{"formula": "BaSm2FeTe5", "sg": "I4/mcm", "case": "(001) surface", "xc": "r2SCAN", "surface energy γ [J m-2]": 0.4}
{"formula": "Zn5O2(AsO4)2", "sg": "P-1", "case": "(110) surface", "xc": "r2SCAN+U", "surface energy γ [J m-2]": 0.6}
{"formula": "Ti5Al2Sn", "sg": "Fmmm", "case": "(331) surface", "xc": "r2SCAN", "surface energy γ [J m-2]": 1.9}
{"formula": "Fe2YBaO5(102) surface", "sg": "Pmma", "xc": "r2SCAN", "surface energy γ [J m-2]": 0.9}
{"formula": "SnGa4Sb2Te(211) surface", "sg": "I-42m", "xc": "r2SCAN", "surface energy γ [J m-2]": 0.6}
{"formula": "gudmundite (FeSbS)", "case": "(010) surface plane, NSP calculation", "xc": "r2SCAN", "surface energy γ [J m-2]": 1.0}
{"formula": "BeCd4Te5(210) surface", "sg": "I-4", "xc": "r2SCAN", "surface energy γ [J m-2]": 0.3}
{"formula": "Ru3W(20-21) surface", "sg": "P63/mmc", "xc": "r2SCAN", "surface energy γ [J m-2]": 3.0}
{"formula": "AlFePa(100) surface", "sg": "C2/m", "case": "NSP calculation", "xc": "r2SCAN", "surface energy γ [J m-2]": 1.4}
{"formula": "orthorhombic ZnSiN2", "sg": "Pna21", "case": "(210) surface", "xc": "r2SCAN+rVV10", "remark": "may be polar", "surface energy γ [J m-2]": 2.6}
{"formula": "A15 Nb3Te(210) surface", "xc": "r2SCAN+rVV10", "surface energy γ [J m-2]": 2.2}
{"formula": "HgTi2N(10-10) surface", "sg": "P63/mmc", "xc": "r2SCAN", "surface energy γ [J m-2]": 1.7}
{"formula": "Ni5Ca(21-30) surface", "sg": "P6/mmm", "case": "NSP calculation", "xc": "r2SCAN", "surface energy γ [J m-2]": 1.9}
{"formula": "LiMg2IO6", "sg": "R3", "case": "(10-11) surface", "xc": "r2SCAN", "surface energy γ [J m-2]": 1.0}
{"formula": "Ga2Mg2BaN4(110) surface", "sg": "P4/m", "xc": "r2SCAN", "surface energy γ [J m-2]": 1.0}
{"formula": "Rb3K3Zn4Sn3Se13", "sg": "R3m", "case": "(10-14) surface", "xc": "r2SCAN+rVV10", "remark": "perhaps lowered by a distortion", "surface energy γ [J m-2]": 0.3}
{"formula": "Zn2SnGeAs4", "sg": "I-4", "case": "(101) surface", "xc": "r2SCAN+rVV10", "surface energy γ [J m-2]": 0.8}
{"formula": "AgIn5Te8", "sg": "P-42m", "case": "(001) surface", "xc": "r2SCAN+rVV10", "remark": "may be polar", "surface energy γ [J m-2]": 0.4}
{"formula": "ordered Ta0.5Nb2.5C2(11-1) surface", "sg": "C2/m", "xc": "r2SCAN+rVV10", "surface energy γ [J m-2]": 3.0}
{"formula": "Ag2Mg3(107) surface", "sg": "I4/mmm", "xc": "r2SCAN", "surface energy γ [J m-2]": 0.9}
{"formula": "ZnTi2N(001) surface", "sg": "Cmcm", "xc": "r2SCAN+rVV10", "surface energy γ [J m-2]": 2.0}
{"formula": "PbAlO(BO3)", "sg": "Pnma", "case": "(111) surface", "xc": "r2SCAN", "remark": "perhaps lowered by a distortion", "surface energy γ [J m-2]": 1.0}
{"formula": "Zr2Au", "sg": "I4/mmm", "case": "(107) surface", "xc": "r2SCAN", "surface energy γ [J m-2]": 1.7}
{"formula": "Pd4GeSb(013) surface", "sg": "Pnma", "xc": "RPBE", "surface energy γ [J m-2]": 0.7}